NaFeVS3 in P21/m by HSE06 → theoretical direct band gap 1.65 eV